trigonal Cu2AlGaO4 in P312, no. 149 by revPBE (remark: doubtful: it includes the strain energy of another functional's geometry) → energy per atom referenced to the P-3m1 atomic arrangement -5.464 meV/atom
hexagonal Mg2ZnO3 in P-6m2, no. 187 by r2SCAN+rVV10 (remark: doubtful: it includes the strain energy of another functional's geometry) → energy per atom referenced to the P-3m1 atomic arrangement -1.978 meV/atom
hexagonal HfNbAlC in P6_3mc, no. 186 by DFT (PBEsol) (remark: doubtful) → energy per atom referenced to the P-3m1 atomic arrangement -21.27 meV/atom
hexagonal ZrTaAlC in P6_3mc, no. 186 by MACE-MPA-0 (machine-learned potential) → energy per atom referenced to the P-3m1 atomic arrangement -21.04 meV/atom